formula & space group & functional & result \\
\hline
triclinic Mg1 Ni1 O7 P2 & P$\bar{1}$ & r2SCAN+U & mean atoms-in-molecules (AIM) basin volume for Mg 4.8 Å³; mean atoms-in-molecules (AIM) basin volume for Ni 10.1 Å³; mean atoms-in-molecules (AIM) basin volume for P 2.7 Å³; mean atoms-in-molecules (AIM) basin volume for O 14.1 Å³ \\
monoclinic Au7 Ga2 Sr2 & C2/m & r²SCAN & mean atoms-in-molecules (AIM) basin volume for Sr 18.8 Å³; mean atoms-in-molecules (AIM) basin volume for Au 24.3 Å³; mean atoms-in-molecules (AIM) basin volume for Ga 16.8 Å³ \\
AuAlSn & P4/nmm & r²SCAN & mean atoms-in-molecules (AIM) basin volume for Au 29.2 Å³; mean atoms-in-molecules (AIM) basin volume for Al 7.7 Å³; mean atoms-in-molecules (AIM) basin volume for Sn 23.3 Å³ \\
rhombohedral Ag3 Au1 O2 & R$\bar{3}$m & r²SCAN & mean atoms-in-molecules (AIM) basin volume for Ag 20.1 Å³; mean atoms-in-molecules (AIM) basin volume for Au 24.6 Å³; mean atoms-in-molecules (AIM) basin volume for O 10.9 Å³ \\
Rb2VS3 & Cmcm & r2SCAN+rVV10 & mean atoms-in-molecules (AIM) basin volume for Rb 27.7 Å³; mean atoms-in-molecules (AIM) basin volume for V 9.8 Å³; mean atoms-in-molecules (AIM) basin volume for S 32.7 Å³ \\
tetragonal Au2 Mg1 Pd1 & I$\bar{4}$m2 & r²SCAN & mean atoms-in-molecules (AIM) basin volume for Mg 5.5 Å³; mean atoms-in-molecules (AIM) basin volume for Pd 18.4 Å³; mean atoms-in-molecules (AIM) basin volume for Au 21.1 Å³ \\
tetragonal Cr2 Ge1 Ni9 & P4/mmm & r²SCAN & mean atoms-in-molecules (AIM) basin volume for Cr 9.7 Å³; mean atoms-in-molecules (AIM) basin volume for Ni 11.1 Å³; mean atoms-in-molecules (AIM) basin volume for Ge 12.3 Å³ \\
vacancy-ordered double perovskite thallium zirconium chloride & Fm$\bar{3}$m & r2SCAN+rVV10 & mean atoms-in-molecules (AIM) basin volume for Tl 30.6 Å³; mean atoms-in-molecules (AIM) basin volume for Zr 11.4 Å³; mean atoms-in-molecules (AIM) basin volume for Cl 28.6 Å³ \\